{"formula": "amorphous InGaZnO4 of low density (4.75 g/cm³)", "case": "O atom (bonded to 2 Ga and 1 Zn; 3.84 Å from the defect) at interstitial H (charge +1; as a hydroxyl; nearest metals Zn at 2.6 Å, Zn at 2.6 Å and In at 3.1 Å)", "xc": "LAK on r2SCAN geometries", "remark": "such values missed their lab check; a learned potential made the glass", "¹⁷O quadrupolar coupling constant C_Q [MHz]": 4.42}